Calculated properties

Calculations on HfZr2C3 [P3m1] with DFT-HSE06 yield a heat of formation of -0.37 eV/atom. With DFT-PBEsol, we obtain for Mg2AuRh [P4/mmm] a heat of formation of -0.54 eV/atom. Calculations on MgHf2C [R-3m] with DFT-r2SCAN yield a heat of formation of -0.58 eV/atom. Calculations on Co2SiGe2 [P-3m1] with DFT (LDA) yield a heat of formation of -0.23 eV/atom. With AM05, we obtain for Ag2HgGeSe4 [I-42m] a heat of formation of -0.07 eV/atom. Calculations on AgSbSn [Pmc21] with PET-OMat-S (machine-learned potential) yield a heat of formation of 0.07 eV/atom. Calculations on SnCd3S2Se2 [R3m] with DFT-HSE06 yield a heat of formation of -0.56 eV/atom. With DFT-HSE06, we obtain for ScTiPtGa [P4mm] a heat of formation of -0.83 eV/atom.